Computed values

r²SCAN predicts that Au at the Σ9 (114)[1-10] symmetric tilt grain boundary in bcc Mo (substituting on the most open Mo site, one solute atom per 0.84 nm²) (remark: this method missed its lab check) has a segregation energy from a substitutional site in bulk Mo (negative if bound) of -1.33 eV.